Within r2SCAN with spin–orbit coupling, SrEuH2Br2 in P4mm is found to have a spin magnetisation of 0.64 T.

Within HSE06, trigonal Cs2NaRhBr6 (cesium sodium rhodium bromide) in P-3m1, no. 164 is found to have a calculated band gap Eg of 2.95 eV.

orthorhombic intermetallic CoAgZn6 in Pmm2, no. 25 was studied in r2SCAN, where its maximum spin moment within an atomic sphere equals 1.49 μ_B.

triclinic Ba2GaHP4O14 in P-1, no. 2 was studied in r2SCAN with spin–orbit coupling, where its hole-band spin splitting equals 0.00 meV, its valence-band linear Rashba/Dresselhaus spin-splitting coefficient equals 0.00 eV Å, its conduction-electron spin splitting equals 0.00 meV and its linear spin-splitting coefficient of the conduction band equals 0.00 eV Å.

tetragonal ScNi2RhB (scandium nickel rhodium boride) in P4/mmm, no. 123 was studied in r2SCAN, where its average Bader charge of Sc equals 1.67 e, its average Bader charge of Ni equals -0.28 e, its average Bader charge of Rh equals -0.81 e and its average Bader charge of B equals -0.30 e.

Within r2SCAN, Sc2AgIn5 in Pbam is found to have a main component Vzz of the EFG tensor at Sc of 0.09 ×10²¹ V/m², a Sc quadrupolar asymmetry parameter ηQ of 0.81, a Sc quadrupolar coupling constant CQ (absolute value) of 0.482 MHz, a highest NQR transition frequency for Sc of 0.096 MHz, a main component Vzz of the EFG tensor at Ag of 3.05 ×10²¹ V/m² and an Ag quadrupolar asymmetry parameter ηQ of 0.33.

Within HSE06, Mg3Cr2O8 in C2221 is found to have a calculated band gap Eg of 2.13 eV.

Within r2SCAN, tetragonal Ca2Rh5GaGe2 (calcium rhodium gallium germanide) in P4/mbm, no. 127 is found to have an unscreened intraband plasma energy of 2.82 eV, a smallest principal Drude plasma energy ħω_p of 2.15 eV, a lowest bulk plasmon energy of 12.52 eV, a solar absorptivity of the opaque material of 47 %, a T_vis of a 10 nm film of 28 % and a spectral extent of optical hyperbolicity of 0.00 eV.